Calculated properties

One impact of a neutral 50 eV Ar atom on WSe$_2$ in the monolayer limit (incident along the normal, aimed at a point 0.1 Å from the middle of the widest gap between the top atoms, on a line that passes 1.81 Å from Se at the top and 1.94 Å from Se at the top, slab at 0 K) was studied in r2SCAN molecular dynamics (remark: one trajectory, not a mean), where its kinetic energy of the atoms that stay (at the run's end, after 475 fs) equals 10.34 eV, its gain in potential energy (at the run's end, after 475 fs) equals 11.09 eV and its energy carried off by the damping that stands for the surrounding solid (at the run's end, after 475 fs) equals 3.01 eV.
One impact of a neutral 25 eV Kr atom on uncovered ($\bar{1}$11) face of HfO$_2$ in the monoclinic phase (incident along the normal, on a line that passes 0.80 Å from O 1.2 Å below the top and 1.59 Å from Hf 1.2 Å below the top, slab at 0 K) was studied in r2SCAN molecular dynamics (remark: one trajectory, not a mean), where its kinetic energy of the atoms that stay (at the run's end, after 340 fs) equals 7.77 eV, its gain in potential energy (at the run's end, after 340 fs) equals 7.74 eV and its energy carried off by the damping that stands for the surrounding solid (at the run's end, after 340 fs) equals 6.46 eV.
Within r2SCAN molecular dynamics, one impact of a neutral 50 eV Ar atom on amorphous SiO2 with 1.4 free OH per nm² (incident at 75° from the normal, on a line that passes 1.09 Å from O 0.7 Å below the top and 0.87 Å from Si 1.7 Å below the top, slab at 0 K) (remark: the total energy wasn't well conserved; one trajectory, not a mean; a learned potential made the glass) is found to have a kinetic energy of the atoms that stay (at the run's end, after 369 fs) of 8.59 eV, a gain in potential energy (at the run's end, after 369 fs) of 10.19 eV and an energy carried off by the damping that stands for the surrounding solid (at the run's end, after 369 fs) of 7.81 eV.
One impact of a neutral 15 eV Ar atom on bare amorphous InGaZnO4 (incident along the normal, on a line that passes 0.86 Å from O 2.0 Å below the top and 1.02 Å from Zn 2.0 Å below the top, slab at 0 K) was studied in r2SCAN molecular dynamics (remark: the total energy wasn't well conserved; one trajectory, not a mean; a learned potential made the glass), where its kinetic energy of the atoms that stay (at the run's end, after 545 fs) equals 3.43 eV, its gain in potential energy (at the run's end, after 545 fs) equals 3.45 eV and its energy carried off by the damping that stands for the surrounding solid (at the run's end, after 545 fs) equals 4.59 eV.